SnBiAsTe (R3m)
functional: r2SCAN
incompressibility: 34 GPa